## amorphous In-Ga-Zn oxide (In:Ga:Zn = 1:3:2), Ga atom (bonded to 5 O; 3.10 Å from the defect) at an O vacancy holding two H (charge 0; as two H on metals; the missing O was bonded to 2 Ga and 2 Zn; nearest metals Zn at 1.9 Å, Ga at 2.0 Å, Ga at 2.1 Å, Zn at 2.4 Å and Zn at 3.4 Å)
LAK on r2SCAN geometries results
remark: such values missed their lab check; a learned potential made the glass; the sign means little, as η is near 1
⁷¹Ga quadrupole coupling C_Q (eQV_zz/h): 15.9 MHz

## a-GaZnO (Ga:Zn = 1:1), Ga atom (bonded to 4 O at 1.82 to 1.89 Å) (the higher in coupling of 2 such), quenched sample no. 7, free of defects
LAK on r2SCAN geometries results
remark: such values missed their lab check; a learned potential made the glass
⁷¹Ga quadrupole coupling C_Q (eQV_zz/h): -12.8 MHz

## amorphous indium gallium zinc oxide with an atomic ratio of In:Ga:Zn = 3:1:1, Ga atom (bonded to 4 O; to 5 O without the defect; 2.44 Å from the defect) at interstitial H (charge -1; as H on metal; nearest metals In at 1.7 Å, Ga at 2.4 Å, Ga at 2.9 Å, In at 2.9 Å and In at 3.2 Å)
HSE06 on r2SCAN geometries results
remark: such values missed their lab check; a learned potential made the glass; usually not the lowest form at this charge
⁷¹Ga quadrupole coupling C_Q (eQV_zz/h): 30.0 MHz

## amorphous In-Ga-Zn oxide (In:Ga:Zn = 10:1:1), Ga atom (with a share of the trapped electrons; neighbours O at 1.89, 1.94, 1.98 and 2.06 Å; nearest metal In at 2.71 Å; 2.72 Å from the defect) at an O vacancy holding one H (charge -1; as H on metal; the missing O was bonded to 4 In; nearest metals In at 2.0 Å, In at 2.5 Å, In at 2.5 Å, Ga at 2.7 Å and In at 3.2 Å)
HSE06 on r2SCAN geometries results
remark: such values missed their lab check; a learned potential made the glass; it may ionize in a larger cell; metals trap two of the electrons, and in HSE06 such forms are almost never as stable as charge +1; includes a lasting rearrangement of the glass
⁷¹Ga quadrupole coupling C_Q (eQV_zz/h): 15.2 MHz
electric field gradient asymmetry parameter: 0.37

## amorphous indium gallium zinc oxide with an atomic ratio of In:Ga:Zn = 1:3:6, Ga atom (bonded to 3 O and 1 H; to 4 O without the defect; 1.70 Å from the defect) at an O vacancy holding two H (charge +2; as one H on metal and a hydroxyl; the missing O was bonded to 2 Ga and 1 Zn; nearest metals Ga at 1.8 Å, Ga at 1.9 Å, Zn at 2.6 Å, Zn at 3.2 Å and Ga at 3.4 Å)
HSE06 on r2SCAN geometries results
remark: such values missed their lab check; a learned potential made the glass
⁷¹Ga quadrupole coupling C_Q (eQV_zz/h): 20.0 MHz

## amorphous In-Ga oxide (In:Ga = 1:1), Ga atom (neighbours O at 1.81, 1.83, 1.85 and 1.87 Å; nearest metal Ga at 2.95 Å; 2.35 Å from the defect) at interstitial H (charge +1; as a hydroxyl; nearest metals Ga at 2.3 Å, Ga at 2.4 Å, Ga at 2.7 Å, Ga at 2.8 Å and In at 2.9 Å)
r²SCAN results
remark: such values missed their lab check; a learned potential made the glass
⁷¹Ga quadrupole coupling C_Q (eQV_zz/h): -16.3 MHz
electric field gradient asymmetry parameter: 0.53

## amorphous indium gallium zinc oxide with an atomic ratio of In:Ga:Zn = 5:1:3, Ga atom (bonded to 4 O at 1.86 to 1.90 Å), quenched sample no. 6, free of defects
LAK on r2SCAN geometries results
remark: such values missed their lab check; a learned potential made the glass
⁷¹Ga quadrupole coupling C_Q (eQV_zz/h): 18.8 MHz

## amorphous In-Ga-Zn oxide (In:Ga:Zn = 2:3:1), Ga atom (bonded to 5 O; 3.10 Å from the defect) at an O vacancy holding one H (charge +1; as H on metal; the missing O was bonded to 2 In and 2 Ga; nearest metals In at 2.1 Å, Ga at 2.2 Å, Ga at 2.4 Å, In at 2.5 Å and Zn at 2.9 Å)
HSE06 on r2SCAN geometries results
remark: such values missed their lab check; a learned potential made the glass; the sign means little, as η is near 1
⁷¹Ga quadrupole coupling C_Q (eQV_zz/h): 13.5 MHz

## amorphous In-Ga-Zn oxide (In:Ga:Zn = 4:1:1), Ga atom (bonded to 4 O at 1.82 to 1.88 Å), defect-free, quenched sample 5
LAK on r2SCAN geometries results
remark: such values missed their lab check; a learned potential made the glass
⁷¹Ga quadrupole coupling C_Q (eQV_zz/h): 15.0 MHz

## a-InGaO (In:Ga = 1:5), Ga atom (bonded to 5 O at 1.88 to 2.14 Å), quenched sample no. 8, free of defects
LAK on r2SCAN geometries results
remark: such values missed their lab check; a learned potential made the glass
⁷¹Ga quadrupole coupling C_Q (eQV_zz/h): -15.5 MHz

## amorphous In-Ga oxide (In:Ga = 1:2), Ga atom (bonded to 5 O; 3.90 Å from the defect) at an O vacancy with two H 3.5 and 4.1 Å away (charge 0; as two H on metals; the missing O was bonded to 1 In and 2 Ga; the metals nearest to the vacant site are Ga at 2.0 Å, In at 2.0 Å, Ga at 2.3 Å, In at 3.0 Å and In at 3.5 Å)
r²SCAN results
remark: such values missed their lab check; a learned potential made the glass
⁷¹Ga quadrupole coupling C_Q (eQV_zz/h): -17.4 MHz
electric field gradient asymmetry parameter: 0.54

## a-GaZnO (Ga:Zn = 2:1), Ga atom (bonded to 4 O at 1.79 to 1.88 Å) (the higher in coupling of 2 such), quenched sample no. 4, free of defects
r2SCAN with semicore states results
remark: such values missed their lab check; a learned potential made the glass
⁷¹Ga quadrupole coupling C_Q (eQV_zz/h): -16.5 MHz

## a-GaZnO (Ga:Zn = 5:1), Ga atom (bonded to 4 O; 3.26 Å from the defect) at an O vacancy holding two H (charge 0; as two H on metals; the missing O was bonded to 3 Ga; nearest metals Ga at 1.7 Å, Ga at 1.9 Å, Ga at 2.0 Å, Ga at 3.2 Å and Zn at 3.2 Å)
LAK on r2SCAN geometries results
remark: such values missed their lab check; a learned potential made the glass; includes a lasting rearrangement of the glass; the sign means little, as η is near 1
⁷¹Ga quadrupole coupling C_Q (eQV_zz/h): -21.4 MHz

## amorphous indium gallium zinc oxide with an atomic ratio of In:Ga:Zn = 3:2:1, Ga atom (bonded to 4 O; 3.59 Å from the defect) at interstitial H (charge +1; as a hydroxyl; nearest metals Ga at 2.5 Å, In at 2.6 Å, In at 2.8 Å, In at 3.1 Å and In at 3.3 Å)
HSE06 on r2SCAN geometries results
remark: such values missed their lab check; a learned potential made the glass
⁷¹Ga quadrupole coupling C_Q (eQV_zz/h): -15.7 MHz

## amorphous indium gallium zinc oxide with an atomic ratio of In:Ga:Zn = 2:1:3, Ga atom (bonded to 5 O; 3.39 Å from the defect) at an O vacancy (charge +2; the missing O was bonded to 3 In and 1 Zn; nearest metals In at 2.3 Å, In at 2.3 Å, In at 2.4 Å, Zn at 2.8 Å and Zn at 3.3 Å)
LAK on r2SCAN geometries results
remark: such values missed their lab check; a learned potential made the glass
⁷¹Ga quadrupole coupling C_Q (eQV_zz/h): 9.0 MHz

## Ga$_{2}$O$_{3}$ in the amorphous state, Ga atom (bonded to 4 O; 3.96 Å from the defect) at an O vacancy (charge +2; the missing O was bonded to 3 Ga; nearest metals Ga at 2.2 Å, Ga at 2.5 Å, Ga at 2.5 Å, Ga at 3.0 Å and Ga at 3.6 Å)
LAK on r2SCAN geometries results
remark: such values missed their lab check; a learned potential made the glass; the sign means little, as η is near 1
⁷¹Ga quadrupole coupling C_Q (eQV_zz/h): 18.7 MHz

## amorphous indium gallium zinc oxide with an atomic ratio of In:Ga:Zn = 1:2:1, Ga atom (bonded to 5 O at 1.85 to 2.04 Å), quenched sample no. 8, free of defects
LAK on r2SCAN geometries results
remark: such values missed their lab check; a learned potential made the glass
⁷¹Ga quadrupole coupling C_Q (eQV_zz/h): 13.0 MHz

## amorphous In-Ga-Zn oxide (In:Ga:Zn = 1:4:1), Ga atom (bonded to 5 O at 1.89 to 2.08 Å), defect-free, quenched sample 6
r2SCAN with semicore states results
remark: such values missed their lab check; a learned potential made the glass; the sign means little, as η is near 1
⁷¹Ga quadrupole coupling C_Q (eQV_zz/h): -11.1 MHz

## amorphous Ga-Zn oxide (Ga:Zn = 1:5), Ga atom (bonded to 4 O; 3.84 Å from the defect) at interstitial H (charge +1; as a hydroxyl; nearest metals Zn at 2.5 Å, Zn at 2.6 Å, Zn at 2.6 Å, Zn at 2.7 Å and Zn at 2.7 Å)
r²SCAN results
remark: such values missed their lab check; a learned potential made the glass; includes a lasting rearrangement of the glass
⁷¹Ga quadrupole coupling C_Q (eQV_zz/h): 13.0 MHz
electric field gradient asymmetry parameter: 0.40

## low-density amorphous InGaZnO$_{4}$ (5.53 g/cm³), Ga atom (bonded to 4 O; 3.93 Å from the defect) at an O vacancy with one H 3.2 Å away (charge -1; as H on metal; the missing O was bonded to 3 In and 1 Ga; the metals nearest to the vacant site are Zn at 1.4 Å, In at 1.8 Å, In at 2.3 Å, Ga at 3.0 Å and Ga at 3.5 Å)
r²SCAN results
remark: such values missed their lab check; a learned potential made the glass; metals trap two of the electrons, and in HSE06 such forms are almost never as stable as charge +1; includes a lasting rearrangement of the glass
⁷¹Ga quadrupole coupling C_Q (eQV_zz/h): 19.1 MHz
electric field gradient asymmetry parameter: 0.77

## a-InGaO (In:Ga = 2:1), Ga atom (bonded to 4 O at 1.83 to 1.93 Å), quenched sample no. 4, free of defects
LAK on r2SCAN geometries results
remark: such values missed their lab check; a learned potential made the glass
⁷¹Ga quadrupole coupling C_Q (eQV_zz/h): 23.2 MHz

## amorphous In-Ga-Zn oxide (In:Ga:Zn = 1:1:4), Ga atom (bonded to 4 O; 3.04 Å from the defect) at an O vacancy (charge 0; the missing O was bonded to 2 In and 2 Zn; nearest metals In at 1.5 Å, Zn at 1.8 Å, Zn at 2.2 Å, Ga at 3.0 Å and In at 3.1 Å)
LAK on r2SCAN geometries results
remark: such values missed their lab check; a learned potential made the glass
⁷¹Ga quadrupole coupling C_Q (eQV_zz/h): 15.5 MHz

## amorphous indium gallium zinc oxide with an atomic ratio of In:Ga:Zn = 2:1:1, Ga atom (bonded to 4 O; 3.75 Å from the defect) at an O vacancy holding two H (charge 0; as two H on metals; the missing O was bonded to 3 In; nearest metals In at 1.9 Å, In at 2.1 Å, In at 2.3 Å, In at 3.1 Å and Ga at 3.4 Å)
r²SCAN results
remark: such values missed their lab check; a learned potential made the glass
⁷¹Ga quadrupole coupling C_Q (eQV_zz/h): 11.5 MHz
electric field gradient asymmetry parameter: 0.40

## a-GaZnO (Ga:Zn = 1:2), Ga atom (bonded to 4 O; 3.73 Å from the defect) at an O vacancy holding one H (charge +1; as H on metal; the missing O was bonded to 1 Ga and 2 Zn; nearest metals Ga at 1.8 Å, Zn at 1.9 Å, Zn at 2.6 Å, Zn at 3.4 Å and Ga at 3.4 Å)
LAK on r2SCAN geometries results
remark: such values missed their lab check; a learned potential made the glass; the sign means little, as η is near 1
⁷¹Ga quadrupole coupling C_Q (eQV_zz/h): -10.1 MHz